First-principles data

* TaNb<sub>2</sub>W<sub>3</sub>C<sub>3</sub> (space group P3m1), neutral W vacancy defect (site 1 of 3), calculated in a cell of 36 atoms: r2SCAN mean radial displacement of the defect's first coordination shell (positive outward) 0.016 Å, maximum change in position of a host atom 0.093 Å
* Sc3Ir2Ga3 (space group P31m), neutral Ir-on-Ga antisite, 24-atom cell: r2SCAN mean radial displacement of the defect's first coordination shell (positive outward) -0.070 Å, maximum change in position of a host atom 0.236 Å
* Cu7Zn2 (space group P-62m), neutral Zn-on-Cu antisite (13-fold site), 27-atom cell: r2SCAN mean radial displacement of the defect's first coordination shell (positive outward) 0.012 Å, maximum change in position of a host atom 0.036 Å
* Fe<sub>4</sub>PtPd<sub>3</sub> (space group Cmmm), neutral Pd antisite on the Fe site, calculated in a cell of 32 atoms: r2SCAN mean radial displacement of the defect's first coordination shell (positive outward) 0.022 Å, maximum change in position of a host atom 0.048 Å
* BaMg<sub>2</sub>AgGa (space group I4mm), neutral Ba vacancy defect, calculated in a cell of 25 atoms: r2SCAN mean radial displacement of the defect's first coordination shell (positive outward) -0.035 Å, maximum change in position of a host atom 0.144 Å
* TiCuAl (space group I4mm), neutral Ti vacancy defect, calculated in a cell of 27 atoms: r2SCAN mean radial displacement of the defect's first coordination shell (positive outward) -0.026 Å, maximum change in position of a host atom 0.098 Å
* Cd<sub>5</sub>STe<sub>4</sub> (space group Cm), neutral Te antisite on the Cd site (site 3 of 5), calculated in a cell of 30 atoms: r2SCAN mean radial displacement of the defect's first coordination shell (positive outward) 0.174 Å, maximum change in position of a host atom 0.350 Å
* Mg<sub>2</sub>YBiO<sub>6</sub> (space group R3), neutral Y antisite on the Mg site (site 1 of 2), calculated in a cell of 40 atoms: r2SCAN mean radial displacement of the defect's first coordination shell (positive outward) 0.091 Å, maximum change in position of a host atom 0.165 Å
* Nb<sub>4</sub>MoSi<sub>3</sub> (space group C2/c), neutral Mo vacancy defect, calculated in a cell of 32 atoms: r2SCAN mean radial displacement of the defect's first coordination shell (positive outward) -0.106 Å, maximum change in position of a host atom 0.129 Å
* MgAgZn<sub>2</sub> (space group I-4m2), neutral Zn antisite on the Ag site, calculated in a cell of 32 atoms: r2SCAN mean radial displacement of the defect's first coordination shell (positive outward) -0.028 Å, maximum change in position of a host atom 0.065 Å
* BaNbNiAs<sub>2</sub> (space group I-4m2), neutral Ba vacancy defect, calculated in a cell of 25 atoms: r2SCAN mean radial displacement of the defect's first coordination shell (positive outward) 0.034 Å, maximum change in position of a host atom 0.228 Å
* Ta<sub>2</sub>RuPt (space group I4/mmm), neutral Ta vacancy defect, calculated in a cell of 32 atoms: r2SCAN mean radial displacement of the defect's first coordination shell (positive outward) -0.084 Å, maximum change in position of a host atom 0.270 Å
* K<sub>2</sub>YBiS<sub>4</sub> (space group P2/m), neutral Y antisite on the Bi site, calculated in a cell of 32 atoms: r2SCAN mean radial displacement of the defect's first coordination shell (positive outward) -0.065 Å, maximum change in position of a host atom 0.067 Å
* ScIr<sub>2</sub>In (space group P4/mmm), neutral Ir vacancy defect, calculated in a cell of 32 atoms: r2SCAN mean radial displacement of the defect's first coordination shell (positive outward) -0.016 Å, maximum change in position of a host atom 0.060 Å
* Sc<sub>4</sub>AgAl<sub>3</sub> (space group Pmmm), neutral Al antisite on the Sc site (next to 4 Ag and 4 Al), calculated in a cell of 32 atoms: r2SCAN mean radial displacement of the defect's first coordination shell (positive outward) -0.164 Å, maximum change in position of a host atom 0.249 Å
* LiNb<sub>2</sub>O<sub>4</sub> (space group Pnnm), neutral Li vacancy defect, calculated in a cell of 28 atoms: PBEsol mean radial displacement of the defect's first coordination shell (positive outward) 0.066 Å, maximum change in position of a host atom 0.082 Å
* TaNb<sub>4</sub>Ge<sub>3</sub> (space group C2/c), neutral Ta antisite on the Nb site, calculated in a cell of 32 atoms: r2SCAN mean radial displacement of the defect's first coordination shell (positive outward) -0.002 Å, maximum change in position of a host atom 0.010 Å
* Sc4AlN5 (space group I4/m), neutral N vacancy (next to 2 Al and 4 Sc), 30-atom cell: r2SCAN mean radial displacement of the defect's first coordination shell (positive outward) 0.080 Å, maximum change in position of a host atom 0.152 Å
* Ag<sub>12</sub>Zn<sub>3</sub>Sn (space group P4/mmm), neutral Zn antisite on the Ag site (site 5 of 5), calculated in a cell of 32 atoms: r2SCAN mean radial displacement of the defect's first coordination shell (positive outward) -0.027 Å, maximum change in position of a host atom 0.113 Å
* Ra<sub>2</sub>ZnTeO<sub>6</sub> (space group Fm-3m), neutral Ra vacancy defect, calculated in a cell of 30 atoms: r2SCAN mean radial displacement of the defect's first coordination shell (positive outward) 0.026 Å, maximum change in position of a host atom 0.174 Å
* CdSnS2 (space group P4/mmm), neutral S-on-Sn antisite, 32-atom cell: r2SCAN+rVV10 mean radial displacement of the defect's first coordination shell (positive outward) 0.107 Å, maximum change in position of a host atom 0.126 Å
* Na<sub>2</sub>CaP<sub>2</sub>O<sub>7</sub> (sodium calcium pyrophosphate) (space group P-1), neutral P vacancy defect (site 1 of 2), calculated in a cell of 48 atoms: PBEsol mean radial displacement of the defect's first coordination shell (positive outward) -0.218 Å, maximum change in position of a host atom 0.480 Å
* CdInGaO<sub>4</sub> (space group Cm), neutral O vacancy defect (next to 1 Cd, 1 Ga and 2 In), calculated in a cell of 28 atoms: r2SCAN mean radial displacement of the defect's first coordination shell (positive outward) -0.081 Å, maximum change in position of a host atom 0.819 Å
* Ni<sub>2</sub>GaS<sub>3</sub> (space group Cc), neutral S vacancy defect (site 3 of 3), calculated in a cell of 36 atoms: r2SCAN mean radial displacement of the defect's first coordination shell (positive outward) -0.602 Å, maximum change in position of a host atom 0.664 Å
* Sn<sub>2</sub>Ge<sub>5</sub>Si (space group Cm), neutral Si antisite on the Sn site (next to 1 Ge, 2 Si and 1 Sn), calculated in a cell of 32 atoms: r2SCAN mean radial displacement of the defect's first coordination shell (positive outward) -0.172 Å, maximum change in position of a host atom 0.177 Å
* CaCoPdGe2 (space group I-4m2), neutral Co vacancy, 25-atom cell: PBEsol mean radial displacement of the defect's first coordination shell (positive outward) -0.014 Å, maximum change in position of a host atom 0.052 Å
* CsRbSn<sub>2</sub>O<sub>3</sub> (space group R-3m), neutral Sn vacancy defect, calculated in a cell of 28 atoms: r2SCAN mean radial displacement of the defect's first coordination shell (positive outward) 0.281 Å, maximum change in position of a host atom 0.369 Å
* Cu<sub>8</sub>O<sub>7</sub> (space group I-4m2), neutral Cu vacancy defect (3-fold site), calculated in a cell of 30 atoms: r2SCAN mean radial displacement of the defect's first coordination shell (positive outward) 0.207 Å, maximum change in position of a host atom 0.320 Å
* Ir<sub>6</sub>CoNi (space group C2/m), neutral Ir vacancy defect (next to 3 Co, 8 Ir and 1 Ni), calculated in a cell of 32 atoms: r2SCAN mean radial displacement of the defect's first coordination shell (positive outward) -0.037 Å, maximum change in position of a host atom 0.065 Å
* Ba2MnPt3Sn4 (space group P-4m2), neutral Sn vacancy (site 1 of 3), 30-atom cell: r2SCAN mean radial displacement of the defect's first coordination shell (positive outward) 0.139 Å, maximum change in position of a host atom 0.149 Å
* Fe<sub>4</sub>Pt<sub>4</sub>Ni<sub>5</sub> (space group P-1), neutral Ni antisite on the Fe site, calculated in a cell of 26 atoms: r2SCAN mean radial displacement of the defect's first coordination shell (positive outward) -0.010 Å, maximum change in position of a host atom 0.068 Å
* Mg<sub>2</sub>Sc<sub>3</sub>Ag<sub>3</sub> (space group P-1), neutral Ag antisite on the Mg site, calculated in a cell of 32 atoms: r2SCAN mean radial displacement of the defect's first coordination shell (positive outward) -0.051 Å, maximum change in position of a host atom 0.115 Å